First-principles data

When Ga2AlInO6 (space group R3) is calculated with GGA-PBEsol, the enthalpy of mixing ΔH_mix from the R32 end members GaAlO3 and GaInO3 is 3.745 meV per atom and the orientationally averaged effective hole mass (harmonic average) is 1.583 m_e.